First-principles data

compound  case  theory  remark  result
bare Ru(0001)  tris(acetylacetonato)ruthenium adsorbed on a full inhibitor layer of (dimethylamino)trimethylsilane (bound by SiMe3(NMe2) → SiC5H14N* + ½ H2; 1.9 per nm²), 1.57 nm² cell  transition-state theory on r2SCAN+rVV10  not checked against measurements; with estimated vibrations  Arrhenius activation energy of molecular desorption (250 °C) 0.80 eV; log10 of the prefactor of molecular desorption in s⁻¹ (250 °C) 19.6; log10 of the rate constant of molecular desorption in s⁻¹ (150 °C) 10.1; log10 of the rate constant of molecular desorption in s⁻¹ (250 °C) 11.9
amorphous HfO2 with 6.7 × 10¹⁴ F atoms/cm²  MoO2Cl2 adsorbed on a full inhibitor layer of (dimethylamino)trimethylsilane (bound by SiMe3(NMe2) + F* → C2H6N* + SiC3H9F; 2.5 per nm²), less one molecule per cell,, in-plane cell area 1.19 nm²  transition-state theory on optB88-vdW//r2SCAN+rVV10  not checked against measurements; one patch of a glass that a learned potential made; the slab has a lower form; with estimated vibrations  Arrhenius activation energy of molecular desorption (400 °C) 1.20 eV; log10 of the rate constant of molecular desorption in s⁻¹ (250 °C) 6.5; log10 of the rate constant of molecular desorption in s⁻¹ (400 °C) 9.1; log10 of the rate constant of molecular desorption in s⁻¹ (550 °C) 10.7
bare Mo(110)  Mo(CO)6 adsorbed on a full inhibitor layer of N,N-dimethylaniline (bound by PhNMe2 → C8H10N* + ½ H2; 2.0 per nm²), 1.54 nm² cell  transition-state theory on r2SCAN+rVV10  not checked against measurements; with estimated vibrations  Arrhenius activation energy of molecular desorption (250 °C) 0.51 eV; log10 of the prefactor of molecular desorption in s⁻¹ (250 °C) 16.4; log10 of the rate constant of molecular desorption in s⁻¹ (150 °C) 10.4; log10 of the rate constant of molecular desorption in s⁻¹ (250 °C) 11.5; log10 of the rate constant of molecular desorption in s⁻¹ (350 °C) 12.3
bare (100) face of copper  MoCl5 adsorbed, in-plane cell area 1.01 nm²  transition-state theory on rev-vdW-DF2//r2SCAN+rVV10  this method missed its lab check on desorption  Arrhenius activation energy of molecular desorption (250 °C) 3.07 eV; log10 of the rate constant of molecular desorption in s⁻¹ (150 °C) -19.1; log10 of the rate constant of molecular desorption in s⁻¹ (250 °C) -12.1; log10 of the rate constant of molecular desorption in s⁻¹ (350 °C) -7.4; log10 of the rate constant of molecular desorption in s⁻¹ (450 °C) -4.0
amorphous MoO3 with 4.1 OH per nm² (a model of molybdenum's native oxide), carrying the product of O-H* + Mo(NtBu)2(NMe2)2 → O-Mo(NtBu)2(NMe2)* + HNMe2  H2 adsorbed, in-plane cell area 1.46 nm²  transition-state theory on optB88-vdW//r2SCAN+rVV10  not checked against measurements; one patch of a glass that a learned potential made  Arrhenius activation energy of molecular desorption (250 °C) 0.05 eV; log10 of the rate constant of molecular desorption in s⁻¹ (150 °C) 12.4; log10 of the rate constant of molecular desorption in s⁻¹ (250 °C) 12.5; log10 of the rate constant of molecular desorption in s⁻¹ (350 °C) 12.6; log10 of the rate constant of molecular desorption in s⁻¹ (450 °C) 12.6
bare (110) face of tungsten  MoCl5 adsorbed on a full inhibitor layer of aniline (bound by aniline → C6H6N* + ½ H2; 2.7 per nm²), less one molecule per cell,, in-plane cell area 1.48 nm²  transition-state theory on r2SCAN+rVV10  not checked against measurements; with estimated vibrations  Arrhenius activation energy of molecular desorption (400 °C) 5.13 eV; log10 of the prefactor of molecular desorption in s⁻¹ (400 °C) 18.7; log10 of the rate constant of molecular desorption in s⁻¹ (250 °C) -30.8; log10 of the rate constant of molecular desorption in s⁻¹ (400 °C) -19.7; log10 of the rate constant of molecular desorption in s⁻¹ (550 °C) -12.7
alpha-cristobalite SiO2(101) with 4.9 surface OCH3 sites/nm²  HfCl4 adsorbed, in-plane cell area 1.63 nm²  transition-state theory on optB88-vdW//r2SCAN+rVV10  not checked against measurements  Arrhenius activation energy of molecular desorption (250 °C) 0.94 eV; log10 of the rate constant of molecular desorption in s⁻¹ (150 °C) 5.9; log10 of the rate constant of molecular desorption in s⁻¹ (250 °C) 8.1; log10 of the rate constant of molecular desorption in s⁻¹ (350 °C) 9.5; log10 of the rate constant of molecular desorption in s⁻¹ (450 °C) 10.5
bare (100) face of TiN  bis(ethylcyclopentadienyl)ruthenium adsorbed on a full inhibitor layer of pentanenitrile (bound by BuCN → C5H8N* + ½ H2; 2.8 per nm²), in-plane cell area 1.78 nm²  transition-state theory on optB88-vdW//r2SCAN+rVV10  not checked against measurements; with estimated vibrations  Arrhenius activation energy of molecular desorption (250 °C) 0.98 eV; log10 of the rate constant of molecular desorption in s⁻¹ (150 °C) 6.5; log10 of the rate constant of molecular desorption in s⁻¹ (250 °C) 8.8; log10 of the rate constant of molecular desorption in s⁻¹ (350 °C) 10.3